DFT results

Q: What does r2SCAN give for an O atom (bonded to 1 In and 3 Zn; 3.07 Å from the defect) at an O vacancy holding one H (charge -1; as H on metal; the missing O was bonded to 4 Zn; nearest metals Zn at 1.7 Å, Zn at 1.8 Å, Zn at 1.9 Å, Zn at 2.1 Å and Zn at 3.2 Å) in amorphous oxide of In and Zn in the atomic ratio 1:5 (remark: such values missed their lab check; a learned potential made the glass; it may ionize in a larger cell; metals trap two of the electrons, and in HSE06 such forms are almost never as stable as charge +1; the sign means little, as η is near 1)?
A: The ¹⁷O quadrupolar coupling constant C_Q is -1.42 MHz and the quadrupolar asymmetry parameter ηQ is 0.93.

Task: estimate the HSE06 on r2SCAN geometries result for an O atom (bonded to 2 In and 2 Ga; 2.90 Å from the defect) at interstitial H (charge -1; as H on metal; nearest metals Ga at 1.7 Å, In at 1.9 Å, Ga at 3.1 Å, Ga at 3.2 Å and In at 3.2 Å) in amorphous oxide of In and Ga in the atomic ratio 1:2 (remark: such values missed their lab check; a learned potential made the glass; usually not the lowest form at this charge; includes a lasting rearrangement of the glass).
Answer: ¹⁷O quadrupolar coupling constant C_Q -2.82 MHz

Q: What does LAK on r2SCAN geometries give for an O atom (neighbours Ga at 1.88 Å (which has 4 O), Ga at 1.91 Å (4 O), Ga at 1.91 Å (4 O); 2.65 Å from the defect) at interstitial H (charge -1; as H on metal; nearest metals Zn at 1.7 Å, Zn at 1.7 Å, Ga at 2.5 Å, Ga at 3.1 Å and Ga at 3.3 Å) in amorphous oxide of Ga and Zn in the atomic ratio 2:1 (remark: such values missed their lab check; a learned potential made the glass; usually not the lowest form at this charge; includes a lasting rearrangement of the glass)?
A: The ¹⁷O quadrupolar coupling constant C_Q is 5.97 MHz and the quadrupolar asymmetry parameter ηQ is 0.31.

Q: What does r2SCAN give for an O atom (bonded to 1 In, 1 Ga and 1 Zn; 3.29 Å from the defect) at an O vacancy holding one H (charge -1; as H on metal; the missing O was bonded to 1 In, 1 Ga and 1 Zn; nearest metals Ga at 1.6 Å, Zn at 1.7 Å, In at 2.5 Å, Zn at 3.2 Å and Ga at 3.2 Å) in amorphous InGaZnO_x (In/Ga/Zn molar ratio 1/2/1) (remark: such values missed their lab check; a learned potential made the glass; metals trap two of the electrons, and in HSE06 such forms are almost never as stable as charge +1)?
A: The ¹⁷O quadrupolar coupling constant C_Q is 5.42 MHz and the quadrupolar asymmetry parameter ηQ is 0.18.

Task: estimate the HSE06 on r2SCAN geometries result for an O atom (bonded to 1 In, 1 Ga and 1 Zn; 3.62 Å from the defect) at interstitial H (charge +1; as a hydroxyl; nearest metals Zn at 2.3 Å, Zn at 2.4 Å, Zn at 2.5 Å, Ga at 2.6 Å and In at 2.9 Å) in a-InGaZnO4 model prepared by cooling at 3 K/ps (remark: such values missed their lab check; a learned potential made the glass; includes a lasting rearrangement of the glass).
Answer: ¹⁷O quadrupolar coupling constant C_Q 3.03 MHz

Task: estimate the r2SCAN result for an O atom (bonded to 1 In and 2 Ga; 3.07 Å from the defect) at interstitial H (charge +1; as a hydroxyl; nearest metals Ga at 2.3 Å, In at 2.6 Å, In at 2.8 Å, Ga at 3.1 Å and In at 3.2 Å) in amorphous InGaZnO_x (In/Ga/Zn molar ratio 2/1/1) (remark: such values missed their lab check; a learned potential made the glass; includes a lasting rearrangement of the glass).
Answer: ¹⁷O quadrupolar coupling constant C_Q 5.82 MHz and quadrupolar asymmetry parameter ηQ 0.11

Task: estimate the LAK on r2SCAN geometries result for an O atom (bonded to 2 Ga and 1 Zn; 3.24 Å from the defect) at interstitial H (charge -1; as H on metal; nearest metals Ga at 1.5 Å, Ga at 2.5 Å, Ga at 2.8 Å, Ga at 2.9 Å and Ga at 2.9 Å) in amorphous oxide of Ga and Zn in the atomic ratio 5:1 (remark: such values missed their lab check; a learned potential made the glass; usually not the lowest form at this charge; includes a lasting rearrangement of the glass).
Answer: ¹⁷O quadrupolar coupling constant C_Q 3.57 MHz

Q: What does LAK on r2SCAN geometries give for an O atom (bonded to 1 In and 2 Ga; to 1 In, 2 Ga and 1 Zn without the defect; 3.97 Å from the defect) at interstitial H (charge -1; as H on metal; nearest metals Zn at 1.6 Å, Ga at 1.8 Å, Ga at 2.4 Å, Ga at 2.8 Å and Ga at 2.9 Å) in amorphous InGaZnO_x (In/Ga/Zn molar ratio 1/4/1) (remark: such values missed their lab check; a learned potential made the glass; usually not the lowest form at this charge; includes a lasting rearrangement of the glass)?
A: The ¹⁷O quadrupolar coupling constant C_Q is 4.63 MHz.

Task: estimate the LAK on r2SCAN geometries result for an O atom (bonded to 3 In; 2.75 Å from the defect) at interstitial H (charge -1; as H on metal; nearest metals Zn at 1.7 Å, In at 2.1 Å, In at 3.0 Å, Zn at 3.3 Å and In at 3.9 Å) in amorphous In-Zn oxide (In:Zn = 2:1) (remark: such values missed their lab check; a learned potential made the glass; usually not the lowest form at this charge).
Answer: ¹⁷O quadrupolar coupling constant C_Q 4.42 MHz

Q: What does LAK on r2SCAN geometries give for an O atom (bonded to 2 In and 2 Zn; 3.04 Å from the defect) at an O vacancy holding two H (charge +2; as one H on metal and a hydroxyl; the missing O was bonded to 4 Zn; nearest metals Zn at 1.9 Å, Zn at 1.9 Å, Zn at 2.0 Å, Zn at 2.0 Å and Ga at 3.6 Å) in amorphous InGaZnO_x (In/Ga/Zn molar ratio 5/1/6) (remark: such values missed their lab check; a learned potential made the glass)?
A: The ¹⁷O quadrupolar coupling constant C_Q is -1.50 MHz.

Q: What does r2SCAN give for an O atom (bonded to 3 In; to 4 In without the defect; 2.38 Å from the defect) at an O vacancy (charge +2; the missing O was bonded to 4 In; nearest metals In at 2.1 Å, In at 2.2 Å, In at 2.5 Å, In at 2.6 Å and Zn at 3.4 Å) in amorphous In-Ga-Zn oxide (In:Ga:Zn = 10:1:1) (remark: such values missed their lab check; a learned potential made the glass)?
A: The ¹⁷O quadrupolar coupling constant C_Q is 5.02 MHz and the quadrupolar asymmetry parameter ηQ is 0.38.

Task: estimate the HSE06 on r2SCAN geometries result for an O atom (bonded to 1 In, 1 Ga and 1 Zn; 3.72 Å from the defect) at an O vacancy with one H 3.6 Å away (charge -1; as H on metal; the missing O was bonded to 2 In and 1 Zn; the metals nearest to the vacant site are In at 1.6 Å, In at 2.1 Å, In at 2.2 Å, Zn at 2.6 Å and Zn at 3.1 Å) in amorphous In-Ga-Zn oxide (In:Ga:Zn = 3:1:1) (remark: such values missed their lab check; a learned potential made the glass; it may ionize in a larger cell; metals trap two of the electrons, and in HSE06 such forms are almost never as stable as charge +1).
Answer: ¹⁷O quadrupolar coupling constant C_Q 4.30 MHz

Q: What does HSE06 on r2SCAN geometries give for an O atom (bonded to 1 In, 1 Ga and 1 Zn; 2.95 Å from the defect) at an O vacancy holding one H (charge -1; as H on metal; the missing O was bonded to 2 In, 1 Ga and 1 Zn; nearest metals In at 2.0 Å, In at 2.2 Å, Zn at 2.5 Å, Ga at 3.0 Å and Zn at 3.1 Å) in amorphous InGaZnO_x (In/Ga/Zn molar ratio 2/1/3) (remark: such values missed their lab check; a learned potential made the glass; metals trap two of the electrons, and in HSE06 such forms are almost never as stable as charge +1)?
A: The ¹⁷O quadrupolar coupling constant C_Q is 5.67 MHz.

Task: estimate the HSE06 on r2SCAN geometries result for an O atom (bonded to 2 In and 1 Ga; 3.18 Å from the defect) at an O vacancy (charge 0; the missing O was bonded to 1 In, 1 Ga and 1 Zn; nearest metals Zn at 2.1 Å, In at 2.3 Å, Ga at 2.5 Å, Ga at 2.6 Å and Zn at 3.2 Å) in amorphous InGaZnO_x (In/Ga/Zn molar ratio 3/2/1) (remark: such values missed their lab check; a learned potential made the glass).
Answer: ¹⁷O quadrupolar coupling constant C_Q -4.24 MHz

Task: estimate the HSE06 on r2SCAN geometries result for an O atom (bonded to 3 Ga; to 2 Ga without the defect; 2.75 Å from the defect) at interstitial H (charge -1; as H on metal; nearest metals Ga at 1.5 Å, Ga at 2.6 Å, Ga at 3.4 Å, Ga at 3.4 Å and Ga at 3.5 Å) in amorphous Ga2O3 (remark: such values missed their lab check; a learned potential made the glass; usually not the lowest form at this charge).
Answer: ¹⁷O quadrupolar coupling constant C_Q 4.72 MHz

Q: What does LAK on r2SCAN geometries give for an O atom (bonded to 4 Zn; 3.99 Å from the defect) at interstitial H (charge -1; as H on metal; nearest metals Zn at 1.6 Å, Zn at 1.7 Å, Ga at 2.5 Å, Zn at 2.9 Å and Zn at 2.9 Å) in amorphous oxide of Ga and Zn in the atomic ratio 1:2 (remark: such values missed their lab check; a learned potential made the glass; usually not the lowest form at this charge; includes a lasting rearrangement of the glass)?
A: The ¹⁷O quadrupolar coupling constant C_Q is 2.41 MHz.